Computed values

The reaction N-H* + Al(iBu)3 → N-Al(iBu)2* + isobutane (first ligand exchange) on β-Si3N4(0001) surface with 6.0 NH2/nm² and 6.0 NH/nm² (A_cell = 1.50 nm²) was studied in r2SCAN+rVV10 (remark: charges from the smooth valence density), where its Bader charge of the reacting N atom at the transition state equals -1.87 e, its Bader charge of the reacting H atom at the transition state equals 0.31 e, its Bader charge of the reacting Al atom at the transition state equals 2.31 e and its Bader charge of the reacting C atom at the transition state equals -0.52 e.
Within r2SCAN+rVV10, the reaction B(C2H5)3(g) + H* → B(C2H5)2* + C2H6(g) (exchange with a surface group; the molecule's C atom bonds to the surface group's H atom, and the rest of the molecule stays on the surface) at a surface N atom on H-precovered GaN(000-1) (75% H coverage of the top-layer atoms, lateral cell area 1.05 nm²) is found to have a Bader charge of the reacting N atom at the transition state of -1.59 e, a Bader charge of the reacting H atom at the transition state of 0.25 e, a Bader charge of the reacting B atom at the transition state of 1.96 e and a Bader charge of the reacting C atom at the transition state of -0.54 e.